At the HSE06 hybrid DFT level, a hexagonal Sc₃RuGa₂Al₃(101̄0) slab in P6̄2m, No. 189 (5.7 Å slab) shows a calculated E_gap of 0.00 eV.
According to BEEF-vdW, an atomically thin sheet of triclinic CuV₂F₁₂ in P1̄, No. 2 (2-layer stack) has a CBM depth below vacuum of 7.74 eV.
According to HSE06 hybrid DFT, the (010) surface of CuMoO4-III in P-1 (4.8 Å film) (remark: not the ground state) has an E_surf of 0.19 J m⁻².
According to MACE-MPA-0 (machine-learned potential), orthorhombic Ta₂Ru₅Rh in Amm2, No. 38 has an incompressibility of 299 GPa.
According to DFT-LDA, aluminum at the tin position (AlSn) in D019 Ti₃Sn (1-in-6 replacement) (remark: doubtful: it includes the strain energy of another functional's geometry) has a substitution energy of 0.26 eV.
At the HSE06 hybrid DFT level, a hexagonal Au₂Ga₂Sn(0001) slab in P6₃/mmc, No. 194 (19.1 Å slab) shows a calculated E_gap of 0.00 eV.
According to r2SCAN+rVV10, an atomically thin sheet of trigonal Ge₂Bi₂S₅ in P3̄m1, No. 164 (1L) has an E_vac − E_VBM of 5.91 eV.
According to r2SCAN+rVV10, neutral interstitial silver (Agᵢ) in tetragonal Fr₂AgAuCl₆ in I4/mmm, No. 139 (30-atom simulation cell) has a total spin moment ms of the cell of 1 μ_B and a largest atomic spin magnetic moment of 0.295 μ_B.